Simulation summary

HSE06 on r2SCAN geometries predicts that an O atom (bonded to 1 In and 2 Ga; 3.61 Å from the defect) at interstitial H (charge +1; as a hydroxyl; nearest metals Ga at 2.3 Å, Ga at 2.4 Å, In at 2.8 Å, Ga at 3.0 Å and Ga at 3.0 Å) in indium gallium oxide (amorphous, 1 In per 2 Ga) (remark: such values missed their lab check; a learned potential made the glass) has a ¹⁷O QCC (C_Q) of 6.01 MHz.
r2SCAN+rVV10 gives the etch step *TaOF2 + *F → TaOF3(g) (the Ta is an adatom, and takes F from the terrace) on Ta(110) with 7.3 F per nm² on its terrace (1.23 nm² cell) (remark: the saddle may be that of another motion) a Bader charge of the reacting F at the TS of -0.72 e.
PW6B95-D3(BJ)//ωB97X-D3(BJ) gives the gas-phase protolysis Ir(acac)(cod) + (CH3)2NNH2 → Ir(CH3N(CH3)NH)(cod) + Hacac (Hacac: acetylacetone (enol), acac: acetylacetonate, cod: 1,5-cyclooctadiene) (remark: the same calculation in ωB97M-V missed its lab check on transition metals' reaction enthalpies) a ΔrH(298 K) of 97.7 kJ mol⁻¹.
HSE06 gives a single oxygen vacancy near the interface between (100)-oriented orthorhombic HfO₂ and the amorphous SiO₂ beneath it (site 0.3 Å inside orthorhombic HfO₂, counted from interface 1, coordinated to 2 Hf and 1 Si) (remark: one site in one model; a metastable level; includes a wider rearrangement of the stack; this method missed its lab check) an ε(+2/+1) above the valence band of orthorhombic-phase HfO₂ of 4.68 eV, a trap depth ε(+2/+1) below the o-HfO₂ CBM of 1.35 eV, a thermodynamic charge-state transition energy (+2/+1) measured from the valence band top of amorphous SiO₂ of 5.24 eV, a trap depth below the conduction band of amorphous SiO₂, +2/+1 transition of 2.23 eV, an ε(+1/0) above the valence band of orthorhombic-phase HfO₂ of 2.86 eV and a trap depth ε(+1/0) below the o-HfO₂ CBM of 3.17 eV.
r2SCAN predicts that diffusion of interstitial Si in cubic gallium monoarsenide (path: the lowest for long-range travel, charge 0) (remark: a rival form or path lies close; this method missed its lab check) has an activation energy for migration under hydrostatic strain, volume change -1.5% of 0.733 eV, an activation energy for migration under hydrostatic strain, volume change +1.5% of 0.767 eV, a diffusion barrier with +2% equibiaxial strain applied in the (001) plane (most favourable orientation) of 0.878 eV, an Em under [110] uniaxial stress at -1% strain (most favourable orientation) of 0.791 eV and an Em under [110] uniaxial stress at +1% strain (most favourable orientation) of 0.805 eV.
r2SCAN+rVV10 predicts that the etch step *GaCl2 + Cl2(g) → *GaCl2-Cl + Cl (on 1 N), where Cl is shared with Ga (Cl2 splitting its Cl-Cl bond; once the site has reacted with 2 Cl2) on clean (101̄0) facet of GaN (cell area 0.99 nm²) (remark: the reference surface relaxed to a lower form; the saddle covers only a later part of the step; the site starts with other ligands than the equation's) has a Ga-Cl distance at the transition state (a bond that the reaction forms) of 2.88 Å and a TS bond distance of the Cl–Cl bond cleaved in the reaction of 3.33 angstrom.
HSE06 on r2SCAN geometries predicts that a Ga atom (bonded to 4 O; 3.96 Å from the defect) at an O vacancy holding two H (charge 0; as two H on metals; the missing O was bonded to 3 In and 1 Ga; nearest metals Ga at 1.9 Å, In at 2.3 Å, In at 2.4 Å, In at 2.8 Å and Zn at 3.3 Å) in low-density a-InGaZnO₄ model with ρ = 5.53 g·cm⁻³ (remark: such values missed their lab check; a learned potential made the glass; includes a lasting rearrangement of the glass) has a ⁷¹Ga NMR quadrupolar coupling parameter C_Q of 11.3 MHz.
r2SCAN on HSE06 geometries predicts that a Ti-for-Si substitution paired with a Cl-for-C substitution in 4H-carborundum (P6₃mc, no. 186) (4H polytype, charge -1, spin 1, on the quasi-cubic site of C and the quasi-cubic site of Si, about Cs symmetry, nucleus: Si with 4 C at 1.82 to 1.94 Å, 2.69 Å from the atom with the most spin, mean of 2 alike) (remark: the isotropic part lacks core polarization) has a ²⁹Si isotropic hyperfine coupling constant of -9.22 MHz and an anisotropic ²⁹Si hyperfine constant b (A∥ = a + 2b) of -0.50 MHz.
PBEsol on HSE06 geometries predicts that Ti on Hf's site next to interstitial H in HfZrO4 (Pc) (polar orthorhombic phase, Hf and Zr in alternate (001) planes, charge -3, spin 1, about C1 symmetry) has a N↑ − N↓ summed over all H atoms of 0.02 electrons, a N↑ − N↓ summed over all Hf atoms of 0.06 electrons, a N↑ − N↓ summed over all O atoms of 0.27 electrons, a N↑ − N↓ summed over all Ti atoms of 1.43 electrons and a N↑ − N↓ summed over all Zr atoms of 0.21 electrons.
transition-state theory on HSE06-D3(BJ)//r2SCAN+rVV10 predicts that the ligand transfer F* + CH3COCl → Cl* + CH3COF, which hands Cl to a top Zn atom (originally bonded to 4 F and 1 O) on fluorinated wurtzite ZnO(101̄0) with 11.9 F/nm² (1.34 nm² supercell) (remark: r2SCAN+rVV10 missed its lab check on barriers; a higher saddle may lie on the way; other bonds change too; the barrier may be largely the molecule's release from another site; the surface is metastable, as it has a lower form) has a log10 of the surface reaction rate constant in s⁻¹ at 150 °C, from the adsorbed state of 5.5, a log10 of the surface reaction rate constant in s⁻¹ at 250 °C, from the adsorbed state of 6.8 and a log10 of the surface reaction rate constant in s⁻¹ at 350 °C, from the adsorbed state of 7.7.
PBEsol on rescaled r2SCAN geometries gives a suspended (010)-oriented film, 0.86 nm in thickness, of PdSi (palladium monosilicide) (Pnma, no. 62) (5-layer slab at 300 K, current in the [100] direction) (remark: not checked against measurements) a ballistic electrical conductance per unit transverse length of 5.55 G₀/nm, a conductance per unit cross-section in the ballistic limit of 0.502 ×10¹⁵ S/m², a ballistic conductance per unit area relative to bulk of 0.830 and a ratio of electrical conductivity to that of the bulk for a common constant relaxation time of 0.419.
PBEsol on r2SCAN geometries gives Fe dissolved in Hf (hafnium metal) (P6₃/mmc, no. 194) (remark: the same calculation in r2SCAN missed its lab check) an equilibrium activation enthalpy of interstitial diffusion, with its most stable site as the zero of energy of 0.49 eV.
rev-vdW-DF2 gives the reaction WCl* → W* + Cl* on Si-terminated tetragonal WSi2(112) precovered with 14.5 O per nm² (1.24 nm² cell) (remark: this method missed its lab check on clean surfaces' barriers; the surface itself rearranges; the layer rearranges into a higher form than its reference, and a lower one may exist; the layer has a lower arrangement that the search missed; the barrier may be too high, as the path starts above the reactants' lowest state; may include a further rebuilding of the surface; no saddle, and the path may rise further) an energy of the highest point on the proposed path relative to the adsorbed reactant of 1.14 eV.
RPBE predicts that Si at the Σ = 9 (114)[11̄0] symmetric tilt grain boundary in fcc Ir (solute concentration per unit boundary area: 0.8 nm⁻²) (remark: the same calculation in r2SCAN missed its lab check; a lower structure may exist) has a segregation energy at the most favorable segregation site, referenced to the lowest-energy bulk Ir site (negative means segregation is favorable) of -0.87 eV.
LDA gives HfO₂ (polar orthorhombic Pca2₁) doped with Gd on 6.25% of the cation sublattice and charge-balanced by vacancies on 1.56% of O sites ((001) layer under equibiaxial strain of +2%, one Hf₃₀Gd₂O₆₃ special quasi-random cell, domain-wall-free switching through Pbcm with oxygen displaced across the cation layers) (remark: not checked against measurements) a barrier height for polarization switching of 155.0 meV per formula unit, a total energy change on polarization reversal with the dopant configuration frozen of 4.0 meV per formula unit and a spontaneous polarization Ps (half the switched charge along c) of 67.6 μC/cm2.
HSE06 on r2SCAN geometries predicts that an O atom (bonded to 1 In and 2 Zn; 3.25 Å from the defect) at an O vacancy (charge +2; the missing O was bonded to 3 In and 1 Zn; nearest metals In at 2.3 Å, In at 2.4 Å, In at 2.7 Å, Zn at 2.8 Å and Zn at 3.2 Å) in indium zinc oxide (amorphous, 1 In per 5 Zn) (remark: such values missed their lab check; a learned potential made the glass) has a ¹⁷O QCC (C_Q) of 4.90 MHz.
r2SCAN gives a suspended (001)-oriented film, 3.14 nm in thickness, of IrSi (iridium monosilicide) (Pnma, no. 62) (slab of 40 atomic planes cleaved to leave Si 0.89 Å above the underlying Ir plane on each face, conduction along [100] at 300 K) (remark: not checked against measurements) a ballistic electrical conductance per unit transverse length of 5.67 G₀/nm, a conductance per unit cross-section in the ballistic limit of 0.140 ×10¹⁵ S/m², a ballistic conductance per unit area relative to bulk of 0.744 and a ratio of electrical conductivity to that of the bulk for a common constant relaxation time of 0.462.
transition-state theory on ωB97M-V//r2SCAN+rVV10 with a CCSD(T) cluster correction gives the reaction O-SbCl2* + H → O-SbCl* + HCl (ligand's removal by a hydrogen atom; following O-H* + SbCl3 → O-SbCl2* + HCl; the grafted Sb is bonded to one O of the surface) on α-cristobalite SiO2(101) with 4.9 single silanols per nm² (1.63 nm² cell) (remark: not checked against measurements) a log10(rate/s⁻¹) per free site from the gas at 1 Torr, 100 °C of 1.2, a log10(rate/s⁻¹) per free site from the gas at 1 Torr, 200 °C of 2.1, a log10(rate/s⁻¹) per free site from the gas at 1 Torr, 300 °C of 2.7 and a log10(rate/s⁻¹) per free site from the gas at 1 Torr, 400 °C of 3.1.
r2SCAN+rVV10 gives a shorted capacitor of tetragonal (P4mm) BaTiO3 (001) between Pt(001) electrodes (17 cation planes thick, ending in BaO, fcc Pt strained to fit the film, abrupt single-domain model, with La in place of all the outermost cations at its top interface, polarized away from the top interface, at the interface that the polarization points toward) (remark: not checked against measurements) a density of atomic contacts across the interface between film-side Ba and electrode-side Pt of 31.8 per nm², a shortest Ba(film)–Pt(electrode) distance of 3.18 angstrom and an average contact length d_avg from barium in the film to platinum in the electrode of 3.98 angstrom.
PBEsol predicts that the solute element Mg at the (110)-oriented free surface of Mo (molybdenum) (Im3̄m, no. 229) (on unreconstructed stepped (5 4 1̄) with 11.5 Å terraces and step edges parallel to [11̄1], one Mg every 8.1 Å along the step direction) (remark: the same calculation in r2SCAN+rVV10 missed its lab check) has a step binding energy (most stable step site vs. most stable terrace site, positive if the step is favored) of 0.49 eV, a change in step line energy upon Mg segregation from the terrace to the step edge of -60 meV/Å, a log10 of the step-to-terrace site occupancy ratio (most stable site of each, dilute Boltzmann estimate at 25 °C) of 8.2, a log10 of the step-to-terrace site occupancy ratio (most stable site of each, dilute Boltzmann estimate at 200 °C) of 5.2 and a log10 of the step-to-terrace site occupancy ratio (most stable site of each, dilute Boltzmann estimate at 400 °C) of 3.6.
r2SCAN+rVV10//rev-vdW-DF2 predicts that CoCp2 adsorbed on Co/Si-terminated CoSi(100) precovered with 1.9 (Cp) per nm² (1.56 nm² cell) (remark: the same calculation in rev-vdW-DF2 missed its lab check on clean surfaces; the energy of spin polarization is rev-vdW-DF2's; the slab's lower magnetic state isn't used) has a ΔE_ads (negative for stable adsorption) of -1.30 eV and an adsorption energy difference from the bare surface (positive if weaker) of 0.03 eV.
PBEsol ΔSCF on r2SCAN geometries predicts that an O atom (bonded to 1 Al at 1.84 Å and 3 W at 2.10 to 2.21 Å; 3.3 Å from the defect's centre; 1.3 Å outside the electrode's outer plane) at an O vacancy (1.4 Å outside the electrode's outer plane) in a stack of W(110)/amorphous Al₂O₃/W(110) with an excess of 6.2 O atoms nm⁻² (remark: atoms' shifts narrowly missed their lab check; one small model of the interface; the stack has a lower, rebuilt form) has an O 1s CLS vs. the same atom with the defect absent of 0.07 eV, an O 1s core-level shift in the initial-state approximation, with respect to the same atom in the absence of the defect of 0.05 eV and a screening part of the defect-induced O 1s core-level shift (same atom, with vs. without the defect) of 0.02 eV.
r2SCAN on r2SCAN+rVV10 geometries gives the reaction Zn-O + HF → Zn-F + H-O of one molecule with one Zn-O bond in Zn₂SiO₄ in the amorphous state (for one 2.04 Å bond chosen for a low-energy transition state, attacked Zn bonded to 5 O, leaving O bonded to 1 Si and 2 Zn at 104° and 125° to that bond) (remark: the same calculation in r2SCAN+rVV10 missed its lab check on reaction energies; a learned potential made the glass; other bonds change too; the search is unsure in glasses with a metal; the molecule falls apart with no barrier) an energy of the product minus that of the free molecule plus the empty glass of -0.87 eV.
r2SCAN gives Rh migration by the vacancy mechanism in TaC (Fm-3m) (on Ta's site, paired with a vacancy of Ta) (remark: not checked against measurements; activation energies built on it missed their lab check) a migration energy for three-dimensional diffusion of 4.63 eV and a highest saddle-point energy for solute jumps, relative to the most stable solute–vacancy pair of 2.23 eV.
PBEsol on HSE06 geometries predicts that a Ga-for-Al substitution paired with a C-for-Al substitution in α-aluminum(III) oxide (q = +2, S = 1/2, approximately C1 symmetry) has a N↑ − N↓ summed over all Al atoms of -0.01 electrons, a N↑ − N↓ summed over all C atoms of 0.00 electrons, a N↑ − N↓ summed over all Ga atoms of 0.00 electrons and a N↑ − N↓ summed over all O atoms of 1.01 electrons.
r2SCAN predicts that an In atom (bonded to 5 O at 2.04 to 2.25 Å) in amorphous In-Ga-Zn-O (In:Ga:Zn = 1:1:4) (pristine, quenched model 6) (remark: such values missed their lab check, which had only other elements; a learned potential made the glass; the sign means little, as η is near 1) has a ¹¹⁵In quadrupolar coupling constant C_Q of -268 MHz and an EFG asymmetry parameter η of 0.97.
LC-ωPBE-D3(BJ)/SMD//B3LYP-D4 with no outer waters predicts that the aqueous conversion of [Te(HO2)(OH)3] (seesaw, singlet, ligand bound by 1 O, protonated at O) to [TeO(HO2)(OH)] (trigonal pyramidal, singlet, ligand bound by 1 O, protonated at O) (balanced by liquid water; ligand, in any protonation state: peroxide) (remark: not checked against measurements) has a standard Gibbs energy change at 25 °C of 4.8 kJ mol⁻¹.
ωB97X-D3(BJ) predicts that gaseous WO2(CH3N(CH3)NH)Cl has a molecular dipole moment of 6.86 D.
ωB97M-V/C-PCM//B3LYP-D4 predicts that the Si(GeH₃)₂(OH)-GeH₃ + OH⁻ + N(CH₃)₄⁺ reaction (aqueous, Si-Ge cleavage, SiGe cluster model) (explicit solvation by 3 extra waters, 1 molar etchant in preassociated form, associative channel) (remark: this method missed its lab check) has a G_rel of the reactant complex (RC) at 25 °C, with the infinitely separated reactants set to zero of -24.5 kJ mol⁻¹, a Gibbs free energy change at 25 °C from the separated reactants to transition state 1 (Si-O bond-forming step) of 20.0 kJ mol⁻¹, a Gibbs free energy at 25 °C of adduct intermediate Int1 referenced to the infinitely separated reactants of -16.0 kJ mol⁻¹, a Gibbs energy of the 2nd intermediate with respect to the infinitely separated reactants at 25 °C (bond ruptured, new group attached to the centre) of -44.4 kJ mol⁻¹, a free energy of the third activated complex (H transfer) relative to the sum of the individual reactant free energies at 25 °C of -27.2 kJ mol⁻¹ and a G(product complex) − G(separated reactants) at 25 °C of -101.3 kJ mol⁻¹.
harmonic transition-state theory on rev-vdW-DF2 predicts that the reaction SiH3N(CH3)2* → SiH2N(CH3)2* + H* on Si-terminated C54-TiSi2(111) precovered with 13.2 F per nm² (1.36 nm² cell) (remark: this method missed its lab check on clean surfaces' barriers; the surface itself rearranges; the layer rearranges into a lower form than its reference; it may split as it lands; the layer has a lower arrangement that the search missed; the barrier may be too high, as the path starts above the reactants' lowest state; counts from the reactant's rearranged layer; the top may be too high, as its layer is in a higher form than the reactant's; the search may have missed a lower arrangement of the layer; may include a further rebuilding of the surface; the layer is metastable; may be too fast, as any rise to the separated fragments isn't counted) has a log₁₀ of the forward rate constant kf (s⁻¹) at 200 °C of 1.2, a log₁₀ of the forward rate constant kf (s⁻¹) at 300 °C of 3.5 and a log₁₀ of the forward rate constant kf (s⁻¹) at 400 °C of 5.1.
HSE06-D3(BJ)//r2SCAN+rVV10 gives the reaction Ni(C2H5)* + Cl* → NiCl(C2H5)(g) at the added Ni atom (originally bonded to 4 Cl) on (101̄4) NiCl₂ with one additional NiCl₂ unit (1.44 nm² supercell) (remark: not checked against measurements; another spin state is close in energy) an energy required for desorption of the etch product of 1.63 eV.
r2SCAN molecular dynamics gives the recoil ejection of HfF from the surface of amorphous HfO₂ with 6.7 OH per nm², then with OH replaced by F at 5.0 per nm² (17.33 eV recoil of HfF as a whole along the outward surface normal, with 3 Hf-O and 2 Hf-F bonds to the surface and Hf 1.91 Å below the highest atom, 1.19 nm² cell, 0 K, single trajectory) (remark: a learned potential made the glass) a change in potential energy ΔU at t = 13.3 fs of 1.59 eV, a change in potential energy ΔU at t = 26.8 fs of 4.19 eV, a change in potential energy ΔU at t = 41.8 fs of 6.81 eV, a change in potential energy ΔU at t = 64.3 fs of 9.22 eV, a change in potential energy ΔU at t = 94.3 fs of 11.85 eV and a change in potential energy ΔU at t = 130.3 fs of 12.04 eV.